Calculated properties

## CaLaIr4As4 (space group P4/mmm), +4.5% biaxial strain in the (001) plane, other dimensions held
HSE06 hybrid DFT results
DOS within ~0.2 eV of EF: 0.357 states/eV per atom

## SiSe₂ (space group P3̄m1, #164)
HISS results
calculated smallest direct gap: 1.995 eV

## V₂Co (space group P3̄m1, #164)
PET-OMat-S (machine-learned potential) results
incompressibility: 177 GPa

## WAs (space group Pnma)
r2SCAN meta-GGA results
atomic volume: 16 A^3/atom

## FeIr₂Zn (space group P4/mmm, #123), +1% biaxial strain in the (001) plane
PBEsol+DMFT results
largest screened d-shell local moment in the paramagnetic phase: 1.496 μB
largest instantaneous d-electron local moment: 2.232 μB
QP mass enhancement: 2.764

## kotulskite (PdTe) (space group P6₃/mmc, #194)
PET-OMAD-S (machine-learned potential) results
polycrystalline shear modulus in the Voigt-Reuss-Hill approximation: 24.05 GPa
Young's modulus (Voigt–Reuss–Hill average): 67.21 GPa
C11: 140.0 GPa
C12: 102.8 GPa
C13: 83.67 GPa
C33: 160.5 GPa

## PbAs2O6 (space group P-31m), at 7.5 GPa
HSE06@PBE results
calculated band gap: 3.3 eV

## Zr₅Al₂Si₃ (space group R3̄m, #166)
PET-OMat-S (machine-learned potential) results
formation energy: -0.4 eV/atom

## MnCo₂PdNi₄ (space group Pmmm, #47)
r2SCAN meta-GGA results
net magnetic moment μ: 1.3 μB/atom

## Ni₂MoGe₂Si₄ (space group C222, #21)
PET-OMat-S (machine-learned potential) results
atomic volume: 14 A^3/atom

## In₃Se₂S (space group P3m1, #156)
rev-vdW-DF2 results
lowest ω_opt(Γ) (< 0 if imaginary): 11.77 cm-1

## MoSn₂S₂Se₄ (space group P3m1, #156), at 3 GPa
rev-vdW-DF2 results
atomic volume: 22 A^3/atom